DFT results

PtNi7 (Cmmm, No. 65), biaxially strained by +2.4% in the (001) plane, cell otherwise fixed
functional: MEAM (force field)
energy relative to the unstrained cell: 16.55 meV/atom
mean in-plane stress, positive in tension: 9.113 GPa

PbMgSe2 (Pmmn), +4.5% shear strain between [010] and [100]
functional: r2SCAN+rVV10
mean distance to the nearest neighbour: 2.679 Å
shortest distance from Mg to its first shell of neighbours: 2.566 Å
longest distance from Mg to its first shell of neighbours: 2.592 Å

AlGeS3 (P-31m, No. 162)
functional: Hartree-Fock
calculated smallest direct gap: 8.798 eV

C6H28N6S6Ge2 (P-1, No. 2)
functional: hybrid DFT (HSE06)
calculated band gap: 3.78 eV

Hf2Ir3Ni3 (Pmmm)
functional: DFT (r2SCAN)
volume: 14.1 Å³ per atom

PdNiCuSn (Pmmm, No. 47)
functional: DFT-LDA
remark: without LO-TO splitting
highest zone-center phonon frequency: 242 cm⁻¹

CeOF (P4/nmm, No. 129)
functional: DFT (PBEsol)
spin polarisation near the Fermi level: 92.40 %
largest spin moment on one atom: 0.790 μB

CdAuSb (P63mc, No. 186), same cell size and shape as MgAuSb
functional: WC
density of states within about 0.2 eV of the Fermi level: 0.336 states/eV per atom

SnTe2 (P63/mmc, No. 194)
functional: hybrid DFT (HSE06)
remark: doubtful
density of states within about 0.2 eV of the Fermi level: 0.297 states/eV per atom

VCu8 (I4/mmm, No. 139), +4.5% strain along the [001] axis, no transverse cell relaxation
functional: DFT (PBEsol)
remark: not the ground state
net magnetic moment: 0.27 μB per atom

ordered ZnHf0.5Zr0.5N2 (P2/m, No. 10)
functional: RPA@r2SCAN
remark: doubtful: it includes the strain energy of another functional's geometry
formation energy: -1.00 eV per atom

ordered Hf0.5Ti0.5CoB3 (C2/m, No. 12), P = 5 GPa
functional: DFT (r2SCAN)
density of states within about 0.4 eV of the Fermi level: 0.223 states/eV per atom

1T-NbS2
functional: r2SCAN+rVV10
remark: doubtful: it includes the strain energy of another functional's geometry
energy relative to the R3m structure: 20.23 meV/atom

CaHF (Pmmn, No. 59)
functional: WC
calculated band gap: 2.47 eV

ordered In0.5Al0.5BN2 (P3m1, No. 156)
functional: hybrid DFT (HSE06)
calculated band gap: 2.02 eV

Mg2AuAlTe4 (I-42m, No. 121)
functional: vdW-DF3-opt2
formation energy: -0.55 eV per atom